First-principles data

Calculations on the AlTa2(001) surface in I41/amd, No. 141 (19.4 Å film) with DFT (PBEsol) yield an electronic DOS in a window of about ±0.2 eV centered on the Fermi energy of 0.563 states/eV per atom. With r2SCAN+SOC, we obtain for Ag2In3La3Rh in P-62m, No. 189 an electronic DOS in a window of about ±0.2 eV centered on the Fermi energy of 0.892 states/eV per atom. With vdW-DF-cx, we obtain for the Co2IrTi3(10-10) surface in P-3m1, No. 164 (11.0 Å film) an electronic DOS in a window of about ±0.2 eV centered on the Fermi energy of 0.883 states/eV per atom, a DOS spin polarization near E_F of 8.37 % and a maximum atom-resolved spin moment of 0.911 μ_B. Calculations on AlRu2Ta3 in P4/mmm, No. 123 with DFT (PBEsol) yield an electronic DOS in a window of about ±0.2 eV centered on the Fermi energy of 0.708 states/eV per atom, a G_H of 83.42 GPa, a VRH Young's modulus of 220.0 GPa, an elastic constant C11 of 398.4 GPa, an elastic constant C12 of 108.5 GPa and an elastic constant C13 of 143.3 GPa. With DFT (PBEsol), we obtain for a (100) thin film of AsSn (about 8 Å thick, with Ga for the outermost Sn) (remark: doubtful) an electronic DOS in a window of about ±0.2 eV centered on the Fermi energy of 0.387 states/eV per atom. Calculations on Ir2TaTi in P4/mmm, No. 123 with r2SCAN meta-GGA yield an electronic DOS in a window of about ±0.2 eV centered on the Fermi energy of 0.470 states/eV per atom and an average Fermi velocity of 4.579 10⁵ m/s. Calculations on Al5Ni4Ta in P4/mmm, No. 123 with r2SCAN meta-GGA yield an electronic DOS in a window of about ±0.2 eV centered on the Fermi energy of 0.370 states/eV per atom. With DFT (PBEsol), we obtain for the Ba5Bi5Ga2(110) surface in C2/m, No. 12 (4.5 Å film) an electronic DOS in a window of about ±0.2 eV centered on the Fermi energy of 0.321 states/eV per atom. Calculations on the CoNi3Pt3(11-20) surface in R3m, No. 160 (4.0 Å film) with DFT (PBEsol) yield an electronic DOS in a window of about ±0.2 eV centered on the Fermi energy of 1.547 states/eV per atom, a DOS spin polarization near E_F of -66.80 % and a maximum atom-resolved spin moment of 2.081 μ_B. With HSEsol, we obtain for Co3Si in Pmmn, No. 59 an electronic DOS in a window of about ±0.2 eV centered on the Fermi energy of 0.212 states/eV per atom, a DOS spin polarization near E_F of 14.50 % and a maximum atom-resolved spin moment of 1.809 μ_B. With HSE06 hybrid DFT, we obtain for the NiPt3(110) surface in Pmmm, No. 47 (6.6 Å film) an electronic DOS in a window of about ±0.2 eV centered on the Fermi energy of 0.426 states/eV per atom, a DOS spin polarization near E_F of -46.80 % and a maximum atom-resolved spin moment of 1.477 μ_B. Calculations on the Au3Sc(001) surface in Pmmn, No. 59 (5.0 Å film) with LDA (VWN) (remark: doubtful) yield an electronic DOS in a window of about ±0.2 eV centered on the Fermi energy of 0.519 states/eV per atom. With r2SCAN+rVV10, we obtain for Sc2Co2Zn in Immm an electronic DOS in a window of about ±0.2 eV centered on the Fermi energy of 0.663 states/eV per atom. Calculations on the (100) surface of Nb6VPd in I4/mmm (4.6 Å film) with DFT (PBEsol) (remark: doubtful) yield an electronic DOS in a window of about ±0.2 eV centered on the Fermi energy of 1.304 states/eV per atom. With HSE06 hybrid DFT, we obtain for the Rh2Ti2Y(100) surface in I4/mmm, No. 139 (4.2 Å film) an electronic DOS in a window of about ±0.2 eV centered on the Fermi energy of 0.798 states/eV per atom. With MS1, we obtain for a (100) film of CaScTaIr2 (about 9 Å thick) an electronic DOS in a window of about ±0.2 eV centered on the Fermi energy of 0.832 states/eV per atom.